Compound & Symmetry & System & Functional & Remark & Result \\
\hline
ZrHfO4 & Pc, monoclinic & Sr_Hf–N_O pair, polar orthorhombic phase, Hf and Zr in alternate (001) planes, charge 0, spin 1/2, on the O site with 2 Hf and 1 Zr at a mean 2.11 Å, about C1 symmetry, nucleus: O with 2 Hf at 1.99 to 2.18 Å and 1 Zr at 2.12 Å, 2.72 Å from the atom with the most spin & r2SCAN on HSE06 geometries & in a test radical the isotropic part was over 25% off the all-electron value & isotropic hyperfine interaction with the oxygen-17 nucleus -7.85 MHz; anisotropic ¹⁷O hyperfine coupling constant b (A∥ = a + 2b) -3.72 MHz \\
sapphire (Al2O3) & - & point defect Nb_Al, charge -1, spin 3/2, about C3 symmetry, nucleus: O with 4 Al at 1.85 to 2.00 Å, 3.23 Å from the atom with the most spin, mean of 3 alike & PBEsol on HSE06 geometries & - & isotropic hyperfine interaction with the oxygen-17 nucleus -1.54 MHz; anisotropic ¹⁷O hyperfine coupling constant b (A∥ = a + 2b) -0.47 MHz; ¹⁷O C_Q 2.13 MHz; atomic spin population (Voronoi partitioning) 0.015 electrons \\
ZnO & - & S_O–Ag_Zn pair, charge 0, spin 1/2, about C3v symmetry, nucleus: O with 3 Zn at 1.93 to 1.95 Å and 1 Ag at 2.19 Å, 2.19 Å from the atom with the most spin, mean of 3 alike & r2SCAN on HSE06 geometries & in a test radical the isotropic part was over 25% off the all-electron value & isotropic hyperfine interaction with the oxygen-17 nucleus -18.1 MHz; anisotropic ¹⁷O hyperfine coupling constant b (A∥ = a + 2b) -13.3 MHz \\
m-HfO2 & - & point defect Sc_Hf, charge +1, spin 1, about C1 symmetry, nucleus: O with 3 Hf at 2.04 to 2.21 Å, 2.64 Å from the atom with the most spin & HSE06 & a lower, rearranged state exists & isotropic hyperfine interaction with the oxygen-17 nucleus -7.59 MHz; anisotropic ¹⁷O hyperfine coupling constant b (A∥ = a + 2b) -6.50 MHz; ¹⁷O C_Q -1.66 MHz; quadrupole asymmetry parameter 0.78; atomic spin population (Voronoi partitioning) 0.077 electrons; l = 0 projected spin population in the atom's PAW sphere 0.002 electrons \\
alpha-quartz SiO2 & - & point defect Cd_Si, charge +1, spin 3/2, about C1 symmetry, nucleus: O with 2 Si at 1.61 to 1.63 Å, 5.04 Å from the atom with the most spin & r2SCAN on HSE06 geometries & a lower, rearranged state exists; in a test radical the isotropic part was over 25% off the all-electron value & isotropic hyperfine interaction with the oxygen-17 nucleus -4.46 MHz; anisotropic ¹⁷O hyperfine coupling constant b (A∥ = a + 2b) -7.31 MHz \\
hafnon (HfSiO4) & - & point defect Co_Hf, charge +1, spin 3, about C1 symmetry, nucleus: O with 1 Si at 1.64 Å, 1 Co at 1.93 Å and 1 Hf at 2.28 Å, 1.93 Å from the atom with the most spin & PBEsol on HSE06 geometries & a lower, rearranged state exists; the ground state is unsure & isotropic hyperfine interaction with the oxygen-17 nucleus -16.4 MHz; anisotropic ¹⁷O hyperfine coupling constant b (A∥ = a + 2b) -1.41 MHz; ¹⁷O C_Q -3.62 MHz; atomic spin population (Voronoi partitioning) 0.213 electrons \\
monoclinic ZrO2 & P21/c & Rh on Zr's site, charge 0, spin 1/2, about C1 symmetry, nucleus: O with 1 Rh at 1.96 Å and 2 Zr at 2.07 to 2.10 Å, 1.96 Å from the atom with the most spin & PBEsol on HSE06 geometries & - & isotropic hyperfine interaction with the oxygen-17 nucleus -0.63 MHz; anisotropic ¹⁷O hyperfine coupling constant b (A∥ = a + 2b) 0.89 MHz; ¹⁷O C_Q -6.05 MHz; atomic spin population (Voronoi partitioning) -0.010 electrons \\
ZnGaInO4 & P2/m, monoclinic & Zn_Ga–Sn_Ga pair, Ga and Zn ordered in rows, charge +1, spin 1/2, about C1 symmetry, nucleus: O with 2 Ga at 1.90 to 2.15 Å and 2 Zn at 1.97 to 2.02 Å, 2.65 Å from the atom with the most spin & DD-PBE0 on HSE06 geometries & - & isotropic hyperfine interaction with the oxygen-17 nucleus -10.3 MHz; anisotropic ¹⁷O hyperfine coupling constant b (A∥ = a + 2b) -9.41 MHz; ¹⁷O C_Q -2.65 MHz; atomic spin population (Voronoi partitioning) 0.051 electrons \\
cubic Y2O3 & - & H_i–Hf_Y pair, charge +1, spin 1/2, on the Y site with 6 O at a mean 2.28 Å, about C1 symmetry, nucleus: O with 4 Y at 2.24 to 2.32 Å and 1 H at 2.55 Å, 2.55 Å from the atom with the most spin & PBEsol on HSE06 geometries & this charge is never the stable one & isotropic hyperfine interaction with the oxygen-17 nucleus -8.73 MHz; anisotropic ¹⁷O hyperfine coupling constant b (A∥ = a + 2b) -8.10 MHz; ¹⁷O C_Q -1.06 MHz; atomic spin population (Voronoi partitioning) 0.050 electrons \\
sinoite (Si2N2O) & - & O_N–C_N pair, charge +1, spin 1/2, about C1 symmetry, nucleus: O with 2 Si at 1.62 Å, 2.82 Å from the atom with the most spin & r2SCAN on HSE06 geometries & in a test radical the isotropic part was over 25% off the all-electron value & isotropic hyperfine interaction with the oxygen-17 nucleus -5.88 MHz; anisotropic ¹⁷O hyperfine coupling constant b (A∥ = a + 2b) -3.99 MHz \\
MgO & - & point defect Tc_Mg, charge +1, spin 1, about D4h symmetry, nucleus: O with 1 Tc at 2.05 Å and 5 Mg at 2.14 to 2.19 Å, 2.05 Å from the atom with the most spin, mean of 2 alike & HSE06 & - & isotropic hyperfine interaction with the oxygen-17 nucleus -2.01 MHz; anisotropic ¹⁷O hyperfine coupling constant b (A∥ = a + 2b) 4.21 MHz; ¹⁷O C_Q -2.34 MHz; quadrupole asymmetry parameter 0.00; atomic spin population (Voronoi partitioning) 0.102 electrons; l = 0 projected spin population in the atom's PAW sphere 0.001 electrons \\
rutile GeO2 & P42/mnm, tetragonal & point defect Co_Ge, charge 0, spin 1/2, about D2h symmetry, nucleus: O with 3 Ge at 1.88 to 1.91 Å, 3.92 Å from the atom with the most spin, mean of 8 alike & r2SCAN on HSE06 geometries & in a test radical the isotropic part was over 25% off the all-electron value & isotropic hyperfine interaction with the oxygen-17 nucleus -0.42 MHz; anisotropic ¹⁷O hyperfine coupling constant b (A∥ = a + 2b) -0.62 MHz \\